DFT results

When a sheet of SnPt2S2Se4 (C2/m) (1 layer) is calculated with r2SCAN+D3(BJ), the calculated minimum direct energy gap is 2.024 eV. We ran HISS+SOC on the (11-20) surface of Ca2AsI (R-3m) (4.3 Å film) and found that its calculated minimum direct energy gap is 2.334 eV. When a sheet of TeO3 (C2/m) (2 layers) is calculated with optB88-vdW, the calculated minimum direct energy gap is 2.986 eV. We ran optPBE-vdW on the Al$_2$BAs$_3$(010) surface (#44) (5.7 Å film) (remark: doubtful: the gap is so narrow that the bands may be crossed or inverted) and found that its calculated minimum direct energy gap is 0.459 eV. We ran HSE06 on the BaScAuSe$_3$(010) surface (#11) (8.1 Å film) and found that its calculated minimum direct energy gap is 2.544 eV. When the Mg$_2$AgInS$_4$(010) surface (#8) (10.1 Å film) is calculated with HSE06, the calculated minimum direct energy gap is 2.300 eV. We ran HSE06+D3 on an isolated sheet of Te$_2$As$_2$Se (#166) (3 layers) and found that its calculated minimum direct energy gap is 1.070 eV. When the (11-20) surface of MgCuP (P63mc) (3.9 Å film) is calculated with HSE06, the calculated minimum direct energy gap is 0.864 eV. When the RbMgSbBr$_6$(11-20) surface (#149) (14.1 Å film) is calculated with HSE06, the calculated minimum direct energy gap is 3.734 eV. We ran optB88-vdW on the (11-20) surface of Ga4AlN2P3 (R3m) (5.4 Å film) and found that its calculated minimum direct energy gap is 0.890 eV. When the Bi$_2$AsS$_2$(010) surface (#12) (8.1 Å film) is calculated with HSE06 (remark: doubtful: the gap is so narrow that the bands may be crossed or inverted), the calculated minimum direct energy gap is 0.170 eV. We ran HSE06@PBE on α-cesium perrhenate and found that its calculated minimum direct energy gap is 5.943 eV.